Computed values

the Σ3 (112)[1-10] symmetric tilt grain boundary in rock-salt HfN / r²SCAN + Landauer transport (remark: this method missed its lab check on pure metals' clean boundaries) / specific resistance: 2.20 fΩ m² / mean electron reflection probability: 71.8 % / Landauer conductance per area: 0.3261 ×10¹⁵ S/m²
Σ21 (4-21)[11-2] symmetric tilt grain boundary in CsCl-type RhAl / r²SCAN + Landauer transport (remark: this method missed its lab check on pure metals' clean boundaries; may not be converged) / specific resistance: 3.91 fΩ m² / mean electron reflection probability: 62.9 % / Landauer conductance per area: 0.1609 ×10¹⁵ S/m²